Calculated properties

At the DD-RSH-CAM level, Cr(i) in Zn3MgSe4 (#215) (atomically ordered alloy) shows a shortest Cr–Se bond length, q = +2 of 2.68 Å and a shortest Cr–Se bond length, q = +1 of 2.51 Å.